According to PBE+D3(BJ), monoclinic InPS2Te2 in No. 5 (-3% equibiaxial strain in (001), other strain components zero) has a strain energy per atom of 8.936 meV/atom and a mean in-plane stress σ_∥ (positive = tensile) of -1.708 GPa.
According to r²SCAN, TiAs in P63/mmc has an electronic DOS g(E_F) of 0.667 states/eV per atom, an electron spin polarization in an energy window around E_F of 8.64 % and a maximum site-projected spin moment of 0.469 μB.